Relaxed structures from a DFT study of these cases:
- interstitial Cl in Ta2C (P-3m1)
- a neutral C vacancy in Ta2C (P-3m1)
- Cl trapped at a vacancy of C in Ta2C (P-3m1)
- a neutral Ta vacancy in Ta2C (P-3m1)
- Cl trapped at a vacancy of Ta in Ta2C (P-3m1)
- Cl migration by the interstitial mechanism in Ta2C (P-3m1); at rest Cl takes a site of C and pushes that atom out

They can include metastable forms, forms that only their symmetry keeps from distorting, and reference structures, such as a clean host or a free molecule. Many lattices were held, and may come from another functional. Learned potentials proposed many of the starting structures, and made any amorphous part.

A supercell (36 C, 1 Cl and 72 Ta atoms), relaxed in r2SCAN:
109
Lattice="9.3399 5.3924 -4.946 0 -10.7847 -4.946 -9.3399 5.3924 -4.946" pbc="T T T"
Ta -1.578 -0.895 -13.601
Ta 0.006 1.793 -13.584
Ta 1.48 -0.944 -13.494
Ta -3.096 -1.775 -11.144
Ta 0.004 -1.796 -11.149
Ta 3.113 -1.774 -11.099
Ta -1.552 0.894 -11.138
Ta 1.576 0.886 -11.099
Ta 0.006 3.591 -11.138
C 3.113 -5.391 -9.892
C -4.667 -2.687 -9.899
C -1.553 -2.694 -9.887
C 1.547 -2.703 -9.871
C 4.678 -2.703 -9.871
C 7.778 -2.694 -9.887
C -3.107 0.011 -9.892
C -0.011 -0.006 -9.871
C 6.235 -0.006 -9.871
C -1.555 2.694 -9.892
C 1.555 2.706 -9.871
C 4.669 2.706 -9.871
C -0.007 5.379 -9.892
C 3.112 5.386 -9.887
C 1.55 8.08 -9.9
C 3.112 -0.001 -9.755
Ta -1.537 -6.287 -8.654
Ta -7.799 -0.883 -8.654
Ta -4.656 -0.883 -8.654
Ta -6.228 1.783 -8.669
Ta -4.668 4.492 -8.671
Ta -3.101 7.196 -8.67
Ta -0.007 7.168 -8.654
Ta 1.559 -6.294 -8.643
Ta 4.666 -6.294 -8.643
Ta -3.12 -3.599 -8.638
Ta -0.004 -3.598 -8.632
Ta 3.112 -3.595 -8.635
Ta 6.229 -3.597 -8.632
Ta -1.561 -0.901 -8.632
Ta 1.542 -0.908 -8.612
Ta 4.683 -0.907 -8.612
Ta 7.785 -0.901 -8.632
Ta -3.114 1.801 -8.643
Ta -0.001 1.796 -8.634
Ta 3.112 1.813 -8.612
Ta 6.225 1.796 -8.635
Ta -1.561 4.491 -8.644
Ta 1.555 4.496 -8.632
Ta 4.669 4.496 -8.632
Ta 3.113 7.196 -8.638
Ta -4.594 -6.337 -8.548
Ta -6.227 -3.505 -8.546
C -6.228 -5.392 -7.433
Ta -6.228 3.401 -6.341
Ta -4.501 6.388 -6.343
Ta -3.119 -7.188 -6.203
Ta -0.018 -7.168 -6.198
Ta 3.113 -7.192 -6.192
Ta -4.691 -4.506 -6.152
Ta -1.564 -4.498 -6.192
Ta 1.553 -4.497 -6.209
Ta 4.672 -4.497 -6.209
Ta -6.228 -1.804 -6.202
Ta -3.121 -1.802 -6.192
Ta -0.012 -1.804 -6.207
Ta 3.112 -1.801 -6.206
Ta 6.236 -1.804 -6.207
Ta -7.795 0.872 -6.198
Ta -4.661 0.872 -6.198
Ta -1.562 0.897 -6.21
Ta 1.553 0.899 -6.206
Ta 4.671 0.899 -6.206
Ta 7.786 0.896 -6.21
Ta -3.116 3.595 -6.192
Ta -0.002 3.598 -6.209
Ta 3.112 3.606 -6.206
Ta 6.226 3.598 -6.21
Ta -1.529 6.294 -6.198
Ta 1.556 6.298 -6.192
Ta 4.669 6.298 -6.192
Cl -6.227 5.395 -5.162
C 1.553 -8.08 -4.953
C 3.112 -5.402 -4.959
C 1.552 -2.701 -4.963
C 4.673 -2.701 -4.963
C -0.007 -0.002 -4.962
C 3.112 -0.001 -4.965
C 6.231 -0.002 -4.963
C -4.665 2.688 -4.954
C -1.566 2.7 -4.96
C 1.554 2.7 -4.962
C 4.671 2.7 -4.962
C 7.79 2.7 -4.96
C -3.105 5.39 -4.954
C 9.33 5.39 -4.953
C -0.008 -5.381 -4.946
C -1.56 -2.698 -4.946
C -3.108 -0.013 -4.946
C 0.013 5.392 -4.946
C 6.212 5.392 -4.946
Ta -0.001 -3.592 -3.697
Ta -1.555 -0.902 -3.697
Ta 1.553 -0.901 -3.725
Ta -3.108 1.776 -3.708
Ta -0.014 1.804 -3.723
Ta 3.112 1.799 -3.725
Ta 1.387 0.995 -1.396
Ta -1.586 0.902 -1.252
Ta 0.001 -1.798 -1.246

A supercell (36 C, 1 Cl and 72 Ta atoms), relaxed in r2SCAN:
109
Lattice="9.3399 5.3924 -4.946 0 -10.7847 -4.946 -9.3399 5.3924 -4.946" pbc="T T T"
Ta 1.481 -0.943 -13.7
Ta -1.567 -0.901 -13.597
Ta -0.004 1.8 -13.585
Ta -3.108 -1.791 -11.152
Ta -0.004 -1.8 -11.148
Ta -1.567 0.901 -11.137
Ta -0.007 3.603 -11.137
Ta 3.113 -1.885 -11.033
Ta 1.481 0.943 -11.033
C 3.113 -5.397 -9.885
C -4.649 -2.676 -9.932
C -1.557 -2.696 -9.893
C 1.536 -2.716 -9.855
C 4.691 -2.716 -9.855
C -3.114 0.001 -9.893
C -0.028 -0.008 -9.855
C 6.255 -0.008 -9.855
C -1.561 2.699 -9.885
C 1.549 2.725 -9.854
C 4.677 2.725 -9.854
C -0.001 5.393 -9.893
C 3.113 0 -9.731
Ta -4.594 -6.335 -8.754
Ta -6.227 -3.507 -8.754
Ta -1.547 -6.293 -8.65
Ta -7.787 -0.889 -8.65
Ta -4.667 -0.889 -8.65
Ta -0.007 7.182 -8.65
Ta 1.554 -6.293 -8.641
Ta 4.672 -6.293 -8.641
Ta -3.11 -3.593 -8.639
Ta -0.006 -3.601 -8.635
Ta 3.113 -3.612 -8.615
Ta 6.232 -3.601 -8.635
Ta -1.565 -0.9 -8.635
Ta 1.544 -0.906 -8.601
Ta 4.683 -0.906 -8.601
Ta 7.791 -0.9 -8.635
Ta -6.227 1.794 -8.648
Ta -3.117 1.796 -8.641
Ta -0.015 1.806 -8.615
Ta 3.113 1.812 -8.601
Ta 6.241 1.806 -8.615
Ta -4.668 4.493 -8.65
Ta -1.557 4.497 -8.641
Ta 1.554 4.502 -8.635
Ta 4.673 4.502 -8.635
Ta -3.11 7.192 -8.648
Ta 3.113 7.185 -8.639
Cl -6.227 -5.392 -7.42
Ta -3.109 -7.192 -6.202
Ta -0.006 -7.183 -6.206
Ta 3.113 -7.173 -6.226
Ta -1.547 -4.492 -6.191
Ta 1.554 -4.491 -6.2
Ta 4.672 -4.491 -6.2
Ta -6.227 -1.793 -6.202
Ta -3.107 -1.789 -6.19
Ta -0.004 -1.799 -6.193
Ta 3.113 -1.799 -6.191
Ta 6.23 -1.799 -6.193
Ta -7.786 0.891 -6.206
Ta -4.667 0.891 -6.206
Ta -1.556 0.895 -6.2
Ta 1.555 0.9 -6.191
Ta 4.672 0.9 -6.191
Ta 7.783 0.895 -6.2
Ta -6.227 3.58 -6.24
Ta -3.099 3.586 -6.226
Ta 0.003 3.596 -6.2
Ta 3.113 3.599 -6.193
Ta 6.223 3.596 -6.2
Ta -4.657 6.299 -6.239
Ta -1.549 6.293 -6.206
Ta 1.553 6.281 -6.19
Ta 4.673 6.281 -6.191
Ta -4.594 -4.45 -6.087
C -6.227 5.393 -5.11
C 1.535 -8.068 -4.986
C 3.113 -5.387 -4.956
C -7.79 2.668 -4.986
C -4.663 2.668 -4.986
C -1.553 2.694 -4.956
C 7.779 2.694 -4.956
C -3.085 5.401 -4.986
C -1.557 -8.088 -4.947
C 0 -5.391 -4.947
C -1.553 -2.694 -4.939
C 1.556 -2.697 -4.947
C 4.671 -2.697 -4.947
C -6.227 0 -4.947
C -3.112 0 -4.947
C -0.002 0 -4.947
C 3.113 0 -4.947
C 6.228 0 -4.947
C 1.556 2.698 -4.947
C 4.671 2.698 -4.947
C 0 5.392 -4.947
C 6.226 5.392 -4.947
Ta 0.003 -3.596 -3.695
Ta -1.556 -0.895 -3.695
Ta 1.555 -0.9 -3.703
Ta -3.107 1.79 -3.704
Ta -0.004 1.8 -3.702
Ta 3.113 1.8 -3.703
Ta -0.015 -1.806 -1.28
Ta -1.565 0.9 -1.26
Ta 1.544 0.906 -1.294
C -0.028 0.008 -0.04

A supercell (36 C, 1 Cl and 72 Ta atoms), relaxed in r2SCAN:
109
Lattice="9.3399 5.3924 -4.946 0 -10.7847 -4.946 -9.3399 5.3924 -4.946" pbc="T T T"
Ta 1.556 -1.181 -13.666
Ta -0.242 1.936 -13.665
Ta -1.549 -0.895 -13.612
Cl 1.558 0.896 -12.88
Ta -3.07 -1.773 -11.177
Ta 0.001 -1.802 -11.123
Ta 3.112 -1.802 -11.123
Ta -1.559 0.9 -11.123
Ta -0.004 3.595 -11.122
Ta 1.556 0.898 -10.747
C -4.559 -2.633 -10.001
C 0.003 -5.392 -9.888
C 3.109 -5.392 -9.888
C -1.534 -2.693 -9.898
C 1.556 -2.7 -9.87
C 4.646 -2.693 -9.898
C -3.098 0.017 -9.898
C -4.667 2.698 -9.888
C -1.56 2.697 -9.87
C 4.672 2.696 -9.87
C -3.114 5.387 -9.888
C -0.009 5.369 -9.898
C -0.037 -0.022 -9.777
C 3.149 -0.022 -9.777
C 1.556 2.738 -9.776
Ta -4.679 -6.287 -8.665
Ta -3.067 -3.588 -8.652
Ta 6.18 -3.589 -8.652
Ta -5.984 -3.456 -8.72
Ta -7.784 -0.909 -8.666
Ta -4.641 -0.864 -8.652
Ta 7.754 -0.864 -8.652
Ta -0.017 7.145 -8.652
Ta 3.13 7.145 -8.652
Ta -1.562 -6.289 -8.644
Ta 1.556 -6.289 -8.635
Ta 4.674 -6.289 -8.644
Ta 0.001 -3.605 -8.632
Ta 3.111 -3.605 -8.632
Ta -1.563 -0.903 -8.61
Ta 1.556 -0.943 -8.556
Ta 4.675 -0.903 -8.61
Ta -6.227 1.791 -8.644
Ta -3.121 1.802 -8.632
Ta -0.039 1.818 -8.555
Ta 3.151 1.818 -8.555
Ta 6.234 1.802 -8.632
Ta -4.668 4.491 -8.635
Ta -1.566 4.496 -8.632
Ta 1.556 4.499 -8.609
Ta 4.678 4.496 -8.632
Ta -3.109 7.191 -8.644
Ta -3.157 -7.166 -6.23
Ta -0.013 -7.17 -6.225
Ta 3.126 -7.17 -6.225
Ta -4.668 -4.492 -6.176
Ta -1.562 -4.481 -6.209
Ta 1.556 -4.487 -6.2
Ta 4.675 -4.481 -6.209
Ta -6.223 -1.798 -6.176
Ta -3.119 -1.802 -6.194
Ta -0.006 -1.801 -6.182
Ta 3.118 -1.801 -6.182
Ta 6.231 -1.802 -6.194
Ta -7.784 0.847 -6.231
Ta -4.661 0.886 -6.209
Ta -1.562 0.894 -6.181
Ta 1.556 0.898 -6.162
Ta 4.674 0.894 -6.182
Ta 7.774 0.886 -6.209
Ta -6.215 3.572 -6.225
Ta -3.107 3.59 -6.2
Ta 0 3.6 -6.181
Ta 3.112 3.6 -6.182
Ta 6.219 3.59 -6.2
Ta -4.645 6.29 -6.225
Ta -1.543 6.288 -6.209
Ta 1.556 6.296 -6.194
Ta 4.655 6.288 -6.209
C -1.667 -8.026 -5.054
C -7.784 2.567 -5.055
C 1.557 -8.073 -4.986
C -3.129 -5.376 -4.952
C -0.008 -5.385 -4.959
C 3.121 -5.385 -4.959
C -6.219 -0.024 -4.952
C -4.667 2.684 -4.959
C 7.779 2.684 -4.959
C -6.212 5.382 -4.987
C -3.103 5.394 -4.959
C 6.215 5.394 -4.959
C -1.56 -2.695 -4.942
C 1.556 -2.697 -4.94
C -3.113 -0.005 -4.942
C -0.004 -0.003 -4.931
C 3.116 -0.003 -4.931
C -1.557 2.695 -4.94
C 1.556 2.699 -4.931
C 4.67 2.695 -4.94
Ta -0.001 -3.602 -3.698
Ta -1.56 -0.901 -3.689
Ta 1.556 -0.905 -3.688
Ta -3.119 1.799 -3.698
Ta -0.005 1.799 -3.688
Ta 3.118 1.799 -3.688
Ta -0.013 -1.821 -1.279
Ta -1.581 0.898 -1.278
Ta 1.557 0.897 -1.258
C -0.015 -0.01 -0.04

A supercell (36 C, 1 Cl and 72 Ta atoms), relaxed in r2SCAN:
109
Lattice="9.3399 5.3924 -4.946 0 -10.7847 -4.946 -9.3399 5.3924 -4.946" pbc="T T T"
Ta -1.581 -0.899 -13.586
Ta -0.002 1.801 -13.595
Ta 1.433 -0.97 -13.492
Ta -3.099 -1.773 -11.144
Ta 0 -1.797 -11.141
Ta 3.111 -1.804 -11.099
Ta -1.552 0.898 -11.143
Ta 1.549 0.9 -11.099
Ta 0.009 3.588 -11.136
C 3.115 -5.388 -9.89
C 6.211 -5.391 -9.886
C -4.676 -2.668 -9.937
C -1.552 -2.693 -9.904
C 1.552 -2.699 -9.873
C 4.672 -2.7 -9.858
C 7.786 -2.702 -9.872
C -3.103 0.013 -9.896
C -0.005 -0.003 -9.873
C -1.552 2.696 -9.89
C 1.554 2.7 -9.858
C -0.007 5.379 -9.886
C 3.11 5.399 -9.872
C 1.551 8.078 -9.892
C 3.103 -0.006 -9.848
C 6.256 -0.02 -9.816
C 4.667 2.732 -9.816
Ta -1.519 -6.299 -8.652
Ta -3.164 -3.624 -8.653
Ta -7.801 -0.855 -8.651
Ta -4.659 -0.862 -8.652
Ta -6.226 1.796 -8.658
Ta -4.669 4.49 -8.663
Ta -3.107 7.194 -8.654
Ta 1.559 -6.292 -8.646
Ta 4.667 -6.293 -8.638
Ta -0.011 -3.595 -8.629
Ta 3.109 -3.599 -8.627
Ta 6.226 -3.603 -8.62
Ta -1.563 -0.908 -8.628
Ta 1.546 -0.904 -8.615
Ta 4.67 -0.913 -8.596
Ta 7.794 -0.9 -8.613
Ta -3.113 1.8 -8.646
Ta -0.006 1.796 -8.627
Ta 3.101 1.805 -8.596
Ta 6.243 1.807 -8.599
Ta -1.56 4.493 -8.638
Ta 1.55 4.498 -8.62
Ta 4.674 4.505 -8.613
Ta -0.012 7.17 -8.64
Ta 3.115 7.187 -8.649
Ta -4.448 -6.483 -8.518
Ta -6.282 -3.307 -8.518
C -4.901 -4.627 -7.957
Ta -6.242 3.424 -6.325
Ta -4.552 6.359 -6.339
Ta -0.033 -7.161 -6.211
Ta 3.097 -7.174 -6.21
Ta -1.565 -4.491 -6.183
Ta 1.551 -4.488 -6.212
Ta 4.672 -4.49 -6.207
Ta -3.116 -1.806 -6.183
Ta -0.008 -1.801 -6.199
Ta 3.11 -1.798 -6.2
Ta 6.234 -1.8 -6.199
Ta -7.802 0.878 -6.194
Ta -4.662 0.857 -6.211
Ta -1.555 0.892 -6.212
Ta 1.554 0.896 -6.2
Ta 4.672 0.9 -6.19
Ta 7.785 0.894 -6.198
Ta -3.107 3.573 -6.21
Ta 0.004 3.595 -6.207
Ta 3.115 3.603 -6.199
Ta 6.223 3.6 -6.197
Ta -1.528 6.292 -6.198
Ta 1.558 6.296 -6.197
Ta 4.668 6.303 -6.19
Ta -3.098 -7.202 -6.15
Ta -6.229 -1.777 -6.15
Ta -4.639 -4.475 -6.037
C 1.511 -8.074 -5.002
C 3.108 -5.381 -4.963
C 1.553 -2.695 -4.957
C 4.672 -2.697 -4.957
C -0.001 -0.003 -4.957
C 3.112 -0.001 -4.955
C 6.231 -0.002 -4.952
C -4.681 2.65 -5.002
C -1.549 2.686 -4.963
C 1.557 2.699 -4.956
C 4.67 2.701 -4.952
Cl -6.23 5.391 -4.987
C -3.091 5.374 -4.991
C -0.013 -5.375 -4.948
C -1.556 -2.696 -4.937
C -3.105 -0.019 -4.948
C 7.783 2.696 -4.948
C 0.017 5.395 -4.95
C 9.328 5.393 -4.946
Ta 0.004 -3.588 -3.693
Ta -1.549 -0.898 -3.693
Ta 1.556 -0.899 -3.71
Ta -3.085 1.761 -3.705
Ta -0.001 1.799 -3.712
Ta 3.111 1.8 -3.717
Ta 1.401 0.971 -1.379
Ta -0.008 -1.802 -1.241
Ta -1.585 0.893 -1.247

A supercell (36 C, 1 Cl and 72 Ta atoms), relaxed in r2SCAN:
109
Lattice="9.3399 5.3924 -4.946 0 -10.7847 -4.946 -9.3399 5.3924 -4.946" pbc="T T T"
Ta -1.543 -0.889 -13.614
Ta 0.049 1.801 -13.58
Ta 1.495 -0.936 -13.501
Ta 0.068 -1.759 -11.181
Ta -3.062 -1.706 -11.225
Ta 3.12 -1.807 -11.088
Ta -1.543 0.929 -11.147
Ta 1.552 0.908 -11.088
Ta -0.001 3.607 -11.129
Ta 4.518 0.81 -10.78
C -4.626 -2.635 -9.995
C -1.415 -2.615 -10.043
C -9.313 -5.381 -9.896
Cl -6.141 -5.343 -9.862
C -7.747 -2.684 -9.873
C 1.568 -2.708 -9.878
C 7.806 -2.712 -9.865
C -3.094 0.043 -9.923
C -0.004 0.015 -9.878
C -1.56 2.707 -9.885
C -0.001 5.398 -9.894
C 3.112 5.418 -9.865
C 4.666 -2.727 -9.839
C 6.211 -0.044 -9.784
C 1.529 2.706 -9.839
C 4.625 2.703 -9.784
C 2.983 -0.076 -9.709
Ta -2.96 -3.508 -8.97
Ta -1.488 -6.301 -8.676
Ta 0.011 -3.603 -8.66
Ta -1.557 -0.886 -8.66
Ta -4.643 -0.835 -8.676
Ta -4.675 4.492 -8.654
Ta -3.097 7.198 -8.675
Ta 0.016 7.194 -8.668
Ta 1.566 -6.312 -8.642
Ta 4.678 -6.299 -8.646
Ta 3.109 -3.626 -8.616
Ta 6.245 -3.616 -8.621
Ta -7.787 -0.881 -8.638
Ta 1.494 -0.936 -8.578
Ta 7.787 -0.917 -8.608
Ta -6.25 1.798 -8.639
Ta -3.126 1.815 -8.642
Ta -0.028 1.808 -8.616
Ta 6.206 1.785 -8.575
Ta -1.559 4.503 -8.647
Ta 1.549 4.519 -8.621
Ta 4.657 4.505 -8.608
Ta 3.142 7.228 -8.634
Ta -4.401 -6.251 -8.459
Ta -6.056 -3.383 -8.458
Ta 4.644 -0.969 -8.534
Ta 3.04 1.808 -8.534
C -4.004 -4.108 -7.486
Ta -4.512 6.382 -6.366
Ta -6.195 3.48 -6.274
Ta -1.451 6.288 -6.279
Ta -0.012 -7.173 -6.192
Ta 3.116 -7.166 -6.199
Ta -1.674 -4.537 -6.228
Ta 1.513 -4.492 -6.207
Ta 4.657 -4.47 -6.206
Ta -3.209 -1.879 -6.228
Ta -0.059 -1.832 -6.196
Ta 3.081 -1.808 -6.172
Ta 6.224 -1.796 -6.188
Ta -7.785 0.897 -6.196
Ta -4.66 0.878 -6.191
Ta -1.577 0.859 -6.207
Ta 1.532 0.875 -6.172
Ta 4.659 0.892 -6.173
Ta 7.787 0.901 -6.202
Ta -3.091 3.584 -6.199
Ta 0.014 3.57 -6.206
Ta 3.114 3.591 -6.188
Ta 6.231 3.596 -6.202
Ta 1.591 6.286 -6.201
Ta 4.681 6.283 -6.183
Ta -3.117 -7.227 -6.138
Ta -6.26 -1.784 -6.138
C -0.04 -5.387 -4.955
C 3.1 -5.374 -4.958
C -1.616 -2.731 -4.956
C -3.128 -0.039 -4.955
C 6.229 -0.001 -4.953
C -7.759 2.711 -4.95
C -1.547 2.674 -4.958
C 4.671 2.697 -4.953
C 7.803 2.706 -4.97
C -3.038 5.398 -5.05
C 0.047 5.386 -4.977
C 1.518 -2.707 -4.945
C 4.655 -2.692 -4.943
C -0.028 -0.029 -4.945
C 3.096 -0.011 -4.933
C -4.641 2.72 -4.927
C 1.553 2.68 -4.943
C 3.122 5.383 -4.939
C 6.232 5.387 -4.948
Ta -0.04 -3.609 -3.709
Ta -1.589 -0.927 -3.709
Ta 1.533 -0.913 -3.694
Ta -3.099 1.784 -3.692
Ta -0.011 1.776 -3.693
Ta 3.11 1.792 -3.708
Ta 0.02 -1.787 -1.254
Ta 1.474 0.983 -1.329
Ta -1.558 0.897 -1.25

A supercell (36 C, 1 Cl and 72 Ta atoms), relaxed in r2SCAN:
109
Lattice="9.3399 5.3924 -4.946 0 -10.7847 -4.946 -9.3399 5.3924 -4.946" pbc="T T T"
Ta -1.564 -0.904 -13.578
Ta -0.011 1.806 -13.6
Ta 1.417 -0.979 -13.526
Ta -3.097 -1.776 -11.132
Ta 0.013 -1.814 -11.094
Ta 3.089 -1.816 -11.102
Ta -1.551 0.901 -11.135
Ta 1.553 0.897 -11.138
Ta 0 3.586 -11.144
C 0.004 -5.401 -9.875
C 3.124 -5.402 -9.875
C -4.662 -2.683 -9.888
C -1.564 -2.7 -9.869
C 4.674 -2.703 -9.871
C 7.775 -2.694 -9.884
C -3.105 0.012 -9.888
C -0.001 0.012 -9.87
C 3.111 0.007 -9.872
C 6.222 -0.001 -9.879
C -1.556 2.697 -9.892
C 1.555 2.695 -9.882
C 4.669 2.695 -9.884
C -0.007 5.371 -9.904
C 3.112 5.381 -9.895
C 1.556 -2.701 -9.744
Ta -6.226 1.798 -8.654
Ta -4.666 4.496 -8.66
Ta -3.11 7.191 -8.658
Ta 0.007 7.178 -8.674
Ta 3.088 7.201 -8.669
Ta -1.537 -6.298 -8.64
Ta 1.561 -6.292 -8.636
Ta 4.675 -6.298 -8.637
Ta -3.109 -3.592 -8.642
Ta -0.009 -3.604 -8.606
Ta 3.123 -3.607 -8.609
Ta 6.223 -3.6 -8.629
Ta -6.228 -3.452 -8.551
Ta -7.797 -0.878 -8.648
Ta -4.655 -0.875 -8.643
Ta -1.551 -0.897 -8.63
Ta 1.557 -0.885 -8.61
Ta 4.664 -0.903 -8.632
Ta 7.775 -0.896 -8.632
Ta -3.113 1.802 -8.641
Ta -0.004 1.803 -8.631
Ta 3.114 1.8 -8.632
Ta 6.225 1.797 -8.634
Ta -1.56 4.493 -8.648
Ta 1.557 4.491 -8.623
Ta 4.668 4.491 -8.64
Ta -4.535 -6.374 -8.535
C 1.54 8.06 -7.402
Ta -6.213 3.459 -6.325
Ta -4.537 6.372 -6.293
Ta -3.118 -7.193 -6.178
Ta -0.018 -7.168 -6.193
Ta 3.113 -7.185 -6.191
Ta -4.675 -4.497 -6.177
Ta -1.569 -4.495 -6.191
Ta 1.554 -4.492 -6.198
Ta 4.676 -4.492 -6.201
Ta -6.226 -1.8 -6.188
Ta -3.118 -1.801 -6.196
Ta -0.005 -1.798 -6.198
Ta 3.114 -1.797 -6.199
Ta 6.232 -1.797 -6.203
Ta -7.796 0.862 -6.216
Ta -4.663 0.877 -6.194
Ta -1.559 0.896 -6.205
Ta 1.557 0.904 -6.2
Ta 4.673 0.899 -6.203
Ta 7.787 0.898 -6.207
Ta -3.102 3.591 -6.196
Ta 0.004 3.596 -6.197
Ta 3.115 3.599 -6.196
Ta 6.219 3.596 -6.208
Ta -1.533 6.288 -6.201
Ta 1.557 6.309 -6.161
Ta 4.66 6.294 -6.207
C -7.788 2.691 -5.08
C 3.115 -5.391 -4.952
C 1.554 -2.696 -4.954
C 4.675 -2.695 -4.955
C -3.11 -0.013 -4.951
C -0.003 0.002 -4.955
C 3.115 0.003 -4.956
C 6.23 0 -4.958
C -4.655 2.688 -4.961
C -1.555 2.694 -4.952
C 4.671 2.698 -4.954
C 7.774 2.7 -4.967
C 1.547 -8.073 -4.949
C -0.011 -5.382 -4.945
C -1.562 -2.697 -4.946
C 1.558 2.698 -4.949
Cl -6.216 5.392 -4.948
C -3.096 5.393 -4.949
C 6.212 5.392 -4.947
Ta -0.003 -3.591 -3.7
Ta -1.559 -0.898 -3.701
Ta 1.556 -0.898 -3.715
Ta -3.103 1.774 -3.704
Ta -0.001 1.8 -3.706
Ta 3.114 1.801 -3.711
Ta -0.02 -1.789 -1.276
Ta -1.591 0.905 -1.251
Ta 1.433 0.974 -1.35
C -0.029 0.015 -0.025

A supercell (36 C, 1 Cl and 72 Ta atoms), relaxed in r2SCAN:
109
Lattice="9.3399 5.3924 -4.946 0 -10.7847 -4.946 -9.3399 5.3924 -4.946" pbc="T T T"
Ta -1.578 -0.896 -13.596
Ta -0.013 1.803 -13.587
Ta 1.439 -0.968 -13.508
Ta -3.098 -1.749 -11.185
Ta 0.01 -1.791 -11.149
Ta 3.11 -1.798 -11.124
Ta -1.551 0.906 -11.145
Ta 1.554 0.897 -11.124
Ta 0.002 3.587 -11.139
C -4.69 -2.664 -9.958
C -1.521 -2.674 -9.955
Cl -6.219 -5.387 -9.892
C 6.212 -5.387 -9.892
C 9.326 -5.389 -9.892
C 1.558 -2.7 -9.884
C 4.664 -2.7 -9.877
C 7.781 -2.694 -9.88
C -3.107 0.017 -9.905
C -0.004 0.004 -9.884
C -1.557 2.696 -9.892
C 1.549 2.693 -9.877
C -0.004 5.378 -9.892
C 3.113 5.39 -9.88
C 1.552 8.074 -9.892
C 3.073 -0.023 -9.828
C 6.224 -0.011 -9.818
C 4.659 2.701 -9.819
Ta -3.098 -3.585 -8.852
Ta -1.527 -6.297 -8.659
Ta -4.661 -0.868 -8.659
Ta -4.67 4.49 -8.659
Ta -3.114 7.19 -8.665
Ta -4.545 -6.38 -8.562
Ta 1.558 -6.293 -8.649
Ta 4.662 -6.291 -8.647
Ta 0.01 -3.597 -8.649
Ta 3.114 -3.598 -8.629
Ta 6.22 -3.592 -8.634
Ta -6.241 -3.441 -8.562
Ta -7.774 -0.884 -8.62
Ta -1.554 -0.888 -8.649
Ta 1.533 -0.912 -8.611
Ta 4.657 -0.91 -8.613
Ta 7.79 -0.903 -8.614
Ta -6.229 1.802 -8.644
Ta -3.115 1.802 -8.649
Ta -0.004 1.801 -8.629
Ta 3.096 1.792 -8.613
Ta 6.227 1.798 -8.574
Ta -1.562 4.488 -8.647
Ta 1.555 4.487 -8.634
Ta 4.669 4.502 -8.614
Ta -0.01 7.171 -8.65
Ta 3.111 7.175 -8.641
C -3.134 -3.606 -6.954
Ta -6.227 3.453 -6.282
Ta -4.565 6.354 -6.337
Ta -3.115 -7.189 -6.172
Ta -0.014 -7.161 -6.189
Ta 3.102 -7.171 -6.209
Ta -1.547 -4.5 -6.161
Ta 1.552 -4.489 -6.201
Ta 4.669 -4.484 -6.206
Ta -6.228 -1.799 -6.172
Ta -3.114 -1.785 -6.161
Ta -0.003 -1.798 -6.186
Ta 3.108 -1.799 -6.199
Ta 6.227 -1.798 -6.206
Ta -7.792 0.874 -6.189
Ta -4.654 0.874 -6.189
Ta -1.556 0.894 -6.201
Ta 1.552 0.897 -6.199
Ta 4.664 0.897 -6.193
Ta 7.785 0.893 -6.195
Ta -3.105 3.578 -6.208
Ta 0.006 3.591 -6.206
Ta 3.112 3.598 -6.206
Ta 6.222 3.6 -6.195
Ta -1.509 6.282 -6.239
Ta 1.565 6.294 -6.198
Ta 4.664 6.298 -6.193
Ta -4.695 -4.507 -6.132
C 3.114 -5.382 -4.953
C 4.67 -2.696 -4.955
C 3.108 -0.002 -4.953
C 6.226 -0.004 -4.956
C -1.549 2.693 -4.953
C 1.555 2.698 -4.955
C 4.665 2.7 -4.956
C 7.783 2.697 -4.953
C -3.098 5.36 -5.012
C 0.016 5.391 -4.959
C 1.544 -8.072 -4.947
C 0.024 -5.397 -4.894
C -1.549 -2.691 -4.885
C 1.557 -2.697 -4.947
C -3.107 0.024 -4.894
C -0.001 0.003 -4.947
C -4.664 2.678 -4.947
C 3.112 5.394 -4.946
Ta 0.013 -3.594 -3.676
Ta -1.55 -0.887 -3.676
Ta 1.554 -0.899 -3.707
Ta -3.097 1.8 -3.674
Ta 0.002 1.795 -3.698
Ta 3.108 1.801 -3.713
Ta 1.435 0.972 -1.337
Ta -0.007 -1.8 -1.249
Ta -1.583 0.905 -1.243
